DFT results

Within SevenNet-l3i5 (machine-learned potential), Pb4Cd3TeS2Se4 (#8) (remark: doubtful: the cell and its end members may not have kept one structure) is found to have an energy of mixing from Pb4Cd3S3Se4 and Pb4Cd3Te3Se4 in the Cm structure of -2.899 meV/atom.
The (11-20) surface of SrTiSn3 (P63/mmc) (3.5 Å film) was studied in HSE06 hybrid DFT (remark: doubtful: it includes the strain energy of another functional's geometry), where its surface energy equals 1.11 J/m2.